How well do first-principles methods describe α-Nd2S3?

### Debye temperature
| source | value | notes |
|---|---|---|
| expt. | 387 K | α, calorimetric, Debye fit to data above 150 K |
| DFT (r2SCAN) | 311 K | calculated |

### Formation energy
| source | value | notes |
|---|---|---|
| expt. | -1191 kJ/mol, or -2.469 eV/atom | formation enthalpy, orthorhombic, 298 K |
| HSE06+D3 | -2.436 eV/atom | calculated |
| DFT (r2SCAN) | -2.389 eV/atom | calculated |
| r2SCAN+rVV10 | -2.427 eV/atom | calculated |

### Density
| source | value | notes |
|---|---|---|
| expt. | 5.46 g/cm³ | orthorhombic, 298 K |
| expt. | 5.49 g/cm³ | orthorhombic |
| expt. | 5.52 g/cm³ | orthorhombic |
| HSE06+D3 | 5.63 g/cm³ | calculated |
| DFT (r2SCAN) | 5.35 g/cm³ | calculated |
| r2SCAN+rVV10 | 5.41 g/cm³ | calculated |

### Lattice thermal conductivity at 300 K
| source | value | notes |
|---|---|---|
| expt. | 2.26 W/(m K) | thermal conductivity, α, 300 K, approximate |
| Boltzmann equation in the hybrid HSE06, by the Boltzmann equation in HSE06 | 2.61 W/(m K) | calculated |
| DFT (r2SCAN) | 2.7 W/(m K) | calculated |